Simulation summary

CrCo₃Te₄Br₄ (P1, #1)
functional: optB88-vdW
remark: doubtful: it includes the strain energy of another functional's geometry
energy of formation: -0.40 eV/atom

CdHg2ZnS4 (P3m1)
functional: HSE06 hybrid DFT
energy of formation: -0.54 eV/atom